Simulation summary

[r²SCAN+U] Ca4 F10 Mn1 (R3̄m): distance to the convex hull = 11 meV/atom, density = 3.44 g cm⁻³
[r²SCAN+U] holmium orthoferrite (HoFeO₃), temperature: 300 K: frequency ω at which the normalized cumulative κ_L of 100 nm grains reaches 50% = 76 1/cm, frequency ω at which the normalized cumulative κ_L of 100 nm grains reaches 90% = 297 1/cm
[HSE06] calcium hexafluoroplatinate (R3̄): electronic part of the relative permittivity (ε_el) = 2.32, index of refraction = 1.52, n_max − n_min = 0.022, sub-bandgap reflectance = 0.043, electronic part of the polarisability (α_el) = 8.57 Å³ per formula unit
[r2SCAN] F1 In1 O3 Se1 (P1̄), temperature: 300 K: phonon thermal conductivity in the a direction inside one 100 nm grain = 2.3 W m-1 K-1, intragrain lattice thermal conductivity along b for a grain size of 100 nm = 2.3 W m-1 K-1, c-axis lattice thermal conductivity of a single 100 nm grain = 2.3 W m-1 K-1
[r2SCAN] Ba1 Cu1 (P6₃/mmc): resistivity at room temperature with current parallel to a = 32 μΩ cm, ρ_c(300 K) = 33 μΩ cm
[r2SCAN] Cu2 O4 Y1 (C2/c): rms atomic displacement of yttrium per Cartesian direction at 0 K = 0.034 Å, rms atomic displacement of copper per Cartesian direction at 0 K = 0.037 Å, rms atomic displacement of oxygen per Cartesian direction at 0 K = 0.053 Å
[r²SCAN+U] BaMnIrO6 (P312) (remark: without LO-TO splitting): top zone-centre optical mode = 715 1/cm
[r²SCAN + spin-orbit coupling] Y3CuSnS7 (P63): intrinsic carrier concentration n_i at T = 900 K = 3.7e+15 per cm³